Calculated properties

Within revPBE+D3(BJ), a neutral missing As atom in tetragonal ordered ZnSi0.5Ge0.5As2 [I-4, #82] (40-atom cell, from the pure elements) (remark: doubtful: it includes the strain energy of another functional's geometry) is found to have a defect formation energy of 2.21 eV.
Within MACE-MPA-0+D3(BJ) (machine-learned potential), GaAlO3 [R-3] is found to have a volume of 9.2 Å³ per atom.
A neutral Si vacancy in MgSiO3 [C2/m] (30-atom cell, from the pure elements) was studied in GGA-PBEsol, where its defect formation energy equals 10.93 eV.
A freestanding sheet of rhombohedral WSSe [R3m, #160] (3 layers) was studied in GGA-PBE, where its mean electron mass equals 0.67 electron masses.
Within GGA-PBEsol, the (100) surface of orthorhombic OsB2 [Pmmn] (7.2 Å film) is found to have a work function of 5.16 eV.
Within r²SCAN, an Er-on-Ti substitution in hexagonal titanium dioxide [P6_222, #180] (1 in 9) is found to have a net spin moment of the cell of 4 μB and a largest spin moment on one atom of 3.250 μB.
Within EAM (force field), the (10-10) surface of hcp Cu [P63/mmc] (8.7 Å film) is found to have a surface energy of 1.25 J/m². Measurements on Cu (Fm-3m) find a mean surface energy of 1.6 J/m² (solid just below melting point, approximate).
Within r2SCAN+rVV10, tetragonal SnPb3O4 [I4mm, #107] is found to have a calculated smallest direct gap of 2.123 eV.